{"formula": "amorphous Al2O3 on amorphous InGaZnO4", "case": "mean line of the regular Ga atoms inside the amorphous InGaZnO4 in a stack", "xc": "PBEsol ΔSCF on HSE06 geometries", "remark": "one small model of the interface", "difference of the Ga 2p binding energy from that of gaseous GaCl3 (the solid's counted from the valence band maximum of amorphous InGaZnO4, and the gas's from the vacuum level) [eV]": -10.10}
{"formula": "rock salt NbC", "sg": "No. 225", "case": "r2SCAN-optimized geometry", "xc": "r²SCAN + Boltzmann transport with a constant mean free path", "remark": "this method missed its lab check", "apparent carrier density from the size of the mean Hall coefficient at 295 K [×10²² cm⁻³]": 6.86, "Hall mobility at 295 K per nm of mean free path [cm²/(V s)]": 1.27}
{"formula": "(100) slab in vacuum with 5 cation layers cleaved from bulk θ-Al₂O₃ (space group C2/m)", "case": "11.8 x 2.9 x 5.6 Å reference cell for hkl, uncovered surfaces", "xc": "HSE06 on r²SCAN+rVV10 geometries", "remark": "not checked against measurements; the k-mesh can miss a band edge", "ionisation energy (face with the higher vacuum level) [eV]": 9.35, "ionisation energy (face with the lower vacuum level) [eV]": 6.68, "electron affinity (face with the higher vacuum level) [eV]": 4.38, "electron affinity (face with the lower vacuum level) [eV]": 1.71, "calculated band gap (counting any surface states) [eV]": 4.98}
{"formula": "amorphous InGaZnO4 (cooled at 3 K/ps)", "case": "O atom (bonded to 2 In, 1 Ga and 1 Zn at 1.91 to 2.35 Å), defect-free, quenched sample 8", "xc": "r²SCAN with semicore states", "remark": "such values missed their lab check; a learned potential made the glass", "quadrupole coupling C_Q of ¹⁷O [MHz]": -2.88}